According to r2SCAN, Gd2Ni2Cu (space group Immm) has a plasma energy ħω_p of 3.78 eV, an rms band velocity at the Fermi level of 3.69 ×10⁵ m/s, a product of resistivity and mean free path of 13.8 ×10⁻¹⁶ Ω m², a minimum plasma energy ħω_p of 3.34 eV, a largest principal value of ωp of 4.53 eV and a product of resistivity and electron mean free path along the most favourable axis of 10.3 ×10⁻¹⁶ Ω m².

According to r2SCAN, Zr2Al3Si2 (space group C2/m) has a bulk modulus B0 of 127 GPa.

According to r2SCAN+rVV10 shifted to the HSE06 gap, Rb2LiUSe4 (space group P2/m) has a refractive index (589 nm, 45° from c) of 2.36, a refractive index for 589 nm light polarised at an angle of 28° to the a-axis of 2.72 and a real part of the refractive index for E ∥ b at 589 nm of 2.81.

According to r2SCAN, CuAuS4 (space group P21/m) has a hole eff. mass (18° from c) of 0.71 mₑ, a b-axis hole effective mass of 1.2 mₑ and a hole eff. mass (18° from bc-plane normal) of 1.6 mₑ.

At the r2SCAN level, TiV4W3 (space group P4/mmm) shows a shear modulus of 56.1 GPa, a modulus of elasticity in tension of 155 GPa, a Poisson's ratio σ of 0.38, a volumetric mass density of 11.4 g cm⁻³, a bulk modulus of 214 GPa and a universal anisotropy of 0.71.

According to r2SCAN, Gd2Rh5B4 (space group Fmmm) has a shortest Rh–B bond length of 2.11 Å and a shortest Gd–B bond length of 2.96 Å.

At the r2SCAN level, SrNpVO6 (space group P312) shows a magnetic moment per atom of 0.22 Bohr magnetons per atom.

According to r2SCAN+rVV10, Cs3LiPu2Cl9 (space group P-3m1) has a density of states at the Fermi energy including spin-orbit interaction of 0.38 per eV per atom.